First-principles data

With r2SCAN+U+rVV10, we obtain for Cl12 Tl5 V3 in P-62m, no. 189 a volume dependence of the magnetic moment, ∂ln m/∂ln V of -0.03 and a bulk modulus −V(∂P/∂V) of 28.8 GPa.
With DFT (r2SCAN), we obtain for Hf1 N4 Nb1 Sc2 in P2/m, no. 10 a scandium 3d density of states at the Fermi energy per eV per scandium atom of 0.26, a hafnium 5d density of states at the Fermi energy per eV per hafnium atom of 0.36, a niobium 4d density of states at the Fermi energy per eV per niobium atom of 1.17 and a nitrogen 2p density of states at the Fermi energy per eV per nitrogen atom of 0.12.
With DFT (r2SCAN), we obtain for Mg1 Rh1 Zn4 in F-43m, no. 216 an average Bader charge of Mg of 1.62 e, an average Bader charge of Rh of -0.99 e and an average Bader charge of Zn of -0.16 e.
Calculations on Ba2 N8 Si5 in Pmn2_1, no. 31 with hybrid DFT (HSE06) yield a theoretical smallest direct band-gap energy Eg,dir of 4.13 eV and a theoretical band gap including spin-orbit coupling of 4.14 eV. Experiment gives it an optical gap of 4.0 eV (approximate, reflection spectra).